DFT results

compound & case & method & remark & site spin magnetisation (Voronoi-cell integration) [electrons] \\
\hline
Si & Tl on a lattice site (TlSi), charge 0, spin 1/2, about C3v symmetry, nucleus: Tl with 4 Si at 2.52 to 2.64 Å, part of the defect, 2.64 Å from the atom with the most spin & PBEsol on HSE06 geometries & probably depends on the cell's size & 0.060 \\